Within optB86b-vdW on r2SCAN geometries, Sn migration by the vacancy mechanism in RuSi (Pm-3m) (on Si's site, paired with a vacancy of Si) (remark: not checked against measurements) is found to have a vacancy–solute binding energy, positive for attraction of 0.35 eV.

A B dopant on an O site (BO) in zircon (ZrSiO4) (using elemental reference phases for the atomic chemical potentials) was studied in rev-vdW-DF2 with HSE06 band edges (remark: not checked against measurements), where its ΔHf (EF = E_VBM + Eg/2) equals 7.26 eV and its preferred defect charge q with the electron chemical potential at mid-gap equals 3 e.

Within rev-vdW-DF2, CH4/Al3Ta(110) (Al termination, CH3 precoverage 8.6 nm⁻²) (surface cell area 1.4 nm²) (remark: the layer has a lower arrangement that the search missed) is found to have a sum of net atomic Bader charges over the adsorbate of -0.01 e, a ΔWF on adsorption of -0.02 eV and a harmonic ν_max of the adsorbate of 3060 cm-1.

Within HISS, near-interfacial nitrogen vacancy in the Si3N4/Si(111) system (in a-Si3N4 2.4 Å from interface 1, at a site bound to 3 Si, Fermi energy at the Si valence-band edge, against the isolated N2 molecule) (remark: one site in one model; the defect moves or rebonds away from this site; not checked against measurements) is found to have an E^f (q = -1) of 4.60 eV.

An O atom (bonded to 4 Zn; 3.00 Å from the defect) at an O vacancy holding two H (charge 0; as two H on metals; the missing O was bonded to 4 Zn; nearest metals Zn at 1.6 Å, Zn at 2.1 Å, Zn at 2.1 Å, Zn at 2.7 Å and Zn at 3.5 Å) in a-Ga-Zn-O (cation ratio Ga:Zn = 1:5) was studied in LAK on r2SCAN geometries (remark: such values missed their lab check; a learned potential made the glass; includes a lasting rearrangement of the glass), where its electric quadrupole coupling constant C_Q of the O-17 nucleus equals -2.33 MHz.

Within r2SCAN+rVV10//rev-vdW-DF2, the reaction Ru(PhEt)(chd)* → Ru(PhEt)* + chd* on Ru(10-11) (PhEt: ethylbenzene, chd: 1,3-cyclohexadiene) (remark: the same calculation in rev-vdW-DF2 missed its lab check; an adsorbed state has a lower form, perhaps behind a barrier; only an estimate, as no saddle converged) is found to have an activation energy (Ea) relative to the adsorbed reactant state of 2.22 eV.

the CH3OH adsorbate on Ir(211) precovered with acetylacetonate (acac) at an areal density of 1.6 nm⁻² (1.82 nm² cell, acac: acetylacetonate) was studied in r2SCAN+rVV10//rev-vdW-DF2 (remark: the same calculation in rev-vdW-DF2 missed its lab check on clean surfaces; the layer has a lower arrangement that the search missed; the search may have missed a lower arrangement of the layer), where its adsorption energy E_ads (negative = bound) equals -1.30 eV.

the aqueous cleavage of the Si-N bond of Si(NH2)2F-NHSiH3 (a cluster model of silicon nitride) by HCl (3 further explicit waters, etchant at 1 mol/L, its parts already together, associative path) was studied in LC-ωPBE-D3(BJ)/SMD//B3LYP-D4 (remark: this method missed its lab check; probably overstates the barrier, as another protonated group would leave first; another of the molecules may react from a side branch more easily; ωB97M-V's Si-N barriers are far below those from measured etch rates), where its maximum Gibbs energy rise from the reactants or any minimum to a later transition state at 25 °C equals 76.8 kJ/mol and its base-10 logarithm of the per-bond Eyring rate in s⁻¹ at 25 °C and a pre-associated etchant concentration of 1 mol L⁻¹ equals -0.7.

Within r2SCAN, an Os dopant on an Al site (OsAl) in ScAl (Pm-3m, No. 221) (remark: not checked against measurements) is found to have an Os impurity formation energy, referenced to bulk Os and bulk Al of -0.63 eV.

The reaction Zn-O-H* + SiH(NMe2)3 → Zn-O-SiH(NMe2)2* + HNMe2 (next cycle's ligand exchange; following O-H* + ZnMe2 → O-ZnMe* + CH4 and then O-ZnMe* + H2O → O-Zn(OH)* + CH4; the grafted Zn is bonded to one O and one OH of the surface) on low-cristobalite SiO2(101) carrying 4.9 single (Q³) SiOH groups per 100 Å² (1.63 nm² supercell) was studied in HSE06-D3(BJ)//r2SCAN+rVV10 (remark: r2SCAN+rVV10 missed its lab check on barriers; a higher saddle may lie on the way; the barrier may be largely the molecule's release from another site; the reference surface relaxed to a lower form), where its transition-state energy relative to the separated reactants equals -0.60 eV.

Within ωB97M-V without VV10//ωB97X-D3(BJ), gaseous TiCl3(Me-amd) (name: trichloro(N,N'-dimethylacetamidinato)titanium) is found to have a magnitude of the dipole moment of 6.86 D.

Si3H8(ads) → SiH3SiH2SiH2(ads) + H(ads) on Si-terminated NbSi2(10-12), CH3-precovered at 7.8 nm⁻² (surface cell area 1.53 nm²) was studied in harmonic transition-state theory on optB88-vdW//rev-vdW-DF2 (remark: the same calculation in rev-vdW-DF2 missed its lab check on clean surfaces' barriers; the surface itself rearranges; may include a further rebuilding of the surface; getting through the layer probably has a higher barrier), where its log10(sr) at 300 °C, with sr the reactive sticking coefficient without blocking by the layer equals -2.8.

A neutral Bi atom on Si's site in clean Si(001)-2×1 terminated by a monolayer of Ge (2.36 nm² surface cell) was studied in r2SCAN+rVV10 (remark: this method missed its lab check; may include the trapping of the dopant's carrier; the reference's carrier lies at the surface, so it depends on that one's depth), where its E_seg(9→2), negative = favourable equals -0.93 eV, its E_seg, 9th → 3rd layer, between dimer rows (negative if favorable) equals -0.46 eV, its E_seg, 9th → 3rd layer, under a dimer row (negative if favorable) equals -0.24 eV, its E_seg(9→4), inter-row site, negative = favourable equals -0.41 eV, its E_seg, 9th → 4th layer, under a dimer row (negative if favorable) equals -0.25 eV and its layer-9-to-layer-6 segregation energy, negative values favour segregation equals -0.14 eV.

Within r2SCAN ΔSCF on r2SCAN+rVV10 geometries, a surface Si atom (bonded to 4 Ni and Si, and to Cl of the adsorbate; level with the adsorbate-free surface's top heavy atom; one of 2 alike) beside intact adsorbed InCl3 on clean NiSi(010) slab (Miller indices referred to the Pnma cell with b shortest) (0.89 nm⁻² coverage) (remark: its lab check passed, but had no case like this; the thin slab distorts; the surface is metastable, as it has a lower form; partly dissociated, with a bond stretched by over 18%; at best metastable, as a reacted form is lower) is found to have an EB(Si 2p3/2) (EF = 0, calibrated to one experimental line) of 99.90 eV, a Si 2p3/2 chemical shift referenced to the substrate's own Si 2p3/2 line of 0.33 eV, an initial-state contribution to the substrate-referenced silicon 2p3/2 binding-energy shift of 0.25 eV and a final-state relaxation term in BE(Si 2p3/2) − BE(substrate Si 2p3/2) of 0.08 eV.

The band of the Si-H stretch of SiH bonded to three Si (2 modes per cell) beside the reacting site before the step AsH3(g) → AsH2* + H* (at two bonded surface atoms (bare Ge and bare Ge)) on otherwise H-covered Si(110) (1.3 nm² cell) was studied in r2SCAN+rVV10, where its average length of the bonds undergoing the stretching vibration equals 1.496 Å and its longitudinal interatomic force constant (Cartesian IFC) of the bond equals 15.7 eV/Å².

Within PBEsol ΔSCF on HSE06 geometries, a Si atom (bonded to 4 O at 1.56 to 1.81 Å; 3.0 Å from the defect's centre; 4.8 Å into the amorphous SiO2 from the interface at the C face (000-1) of 4H-SiC) at an O vacancy (charge +2; 2.5 Å into the amorphous SiO2 from the interface at the C face (000-1) of 4H-SiC) in a stack of SiO2 on 4H-SiC(0001) and (000-1) (remark: atoms' shifts narrowly missed their lab check; one small model of the interface; atoms move off their sites; a final state kept from drawing electrons into an empty level; the frozen core made Si's shifts 12% too large in test molecules) is found to have a final-state term of ΔEB(Si 2p) relative to the same atom in the defect-free model of 0.04 eV.

Within PBEsol on HSE06 geometries, the Al–Zn complex (AlGa–ZnGa) in wurtzite gallium(III) nitride (charge 0, spin 1/2, about C1 symmetry, nucleus: Al with 4 N at 1.86 to 1.91 Å, part of the defect, 3.83 Å from the atom with the most spin) is found to have a ²⁷Al CQ of -2.72 MHz and a N↑ − N↓ in the atom's Voronoi cell of 0.000 electrons.

The substitutional-interstitial Co-H pair (Co on the Cu site) in copper (Fm-3m, No. 225) (108-atom host supercell) was studied in r2SCAN (remark: not checked against measurements; a lower filling of the d orbitals may be missing), where its E_bind for the most energetically favourable geometry found (positive if bound) equals 0.092 eV.

A surface Ni atom (bonded to 9 Ni, and to O of the adsorbate; level with the adsorbate-free surface's top heavy atom; one of 3 alike) beside reacted MoO2Cl2 (split into ClMoO2 (on Ni) and Cl (on Ni)) on adsorbate-free Ni (111) facet (1.20 nm⁻² coverage) was studied in r2SCAN+rVV10 (remark: other products may be lower), where its shortest Ni–Ni bond equals 2.42 Å, its largest bond length d(Ni–Ni) equals 2.60 Å and its bond length between surface Ni and adsorbate O equals 2.03 Å.

Within r2SCAN ΔSCF on r2SCAN+rVV10 geometries, a surface O atom (bonded to 2 Zn, and to Cl of the adsorbate; 1.6 Å below the adsorbate-free surface's top heavy atom) beside reacted ClF3 (split into ClF2 (on O and Zn) and F (on Zn)) on fluorinated ZnO(10-10) surface of wurtzite, 11.9 F per nm² (0.75 nm⁻² coverage) (remark: its lab check passed, but had no case like this; the surface is metastable, as it has a lower form; other products may be lower) is found to have an initial-state contribution to the substrate-referenced oxygen 1s binding-energy shift of 2.14 eV.

Os on Al's site in wurtzite AlN (P63mc) (charge 0, spin 1/2, about Cs symmetry, nucleus: Al with 4 N at 1.86 to 1.89 Å, 3.12 Å from the atom with the most spin, mean of 2 alike) was studied in r2SCAN on HSE06 geometries (remark: the isotropic part lacks core polarization), where its ²⁷Al isotropic hyperfine coupling constant equals -12.6 MHz and its ²⁷Al dipolar hyperfine coupling b (A∥ = a_iso + 2b) equals 1.12 MHz.

RhF6* → RhF5* + F* on Rh(111) with 9.9 × 10¹⁴ F atoms/cm² present beforehand (surface cell area 1.01 nm²) was studied in RPBE//rev-vdW-DF2 (remark: it binds differently on the clean surface), where its transition-state destabilization relative to the clean surface, both energies referenced to the gas (positive = less stable) equals 2.83 eV.

the Ni-substituted Σ5 (210)[001] STGB (Ru site) of CsCl-type RuAl (with 2.51 solute atoms per square nanometre) was studied in PBEsol + Landauer transport (remark: the same calculation in r2SCAN missed its lab check on pure metals' clean boundaries; the solute hardly binds there; the solute's site lies off the boundary plane; may not be converged), where its additional specific resistance due to the solute equals 0.34 fΩ m², its AR equals 2.04 fΩ m², its R̄ equals 73.2 % and its Landauer conductance per unit area equals 0.3596 ×10¹⁵ S/m².

Within dielectric-dependent r2SCAN hybrid on r2SCAN geometries, Si-site Nb in the core of the 30° Si-core Shockley partial in silicon carbide (F-43m, No. 216) (Burgers vector 1/6⟨112⟩, line along ⟨110⟩, glide plane (111), core structure: glide set, with its core atoms paired along the line, one defect per 12.3 Å of line) (remark: the same calculation in r2SCAN missed its lab check in Si) is found to have a binding energy to the dislocation in charge state +1 (positive = attractive) of 0.75 eV.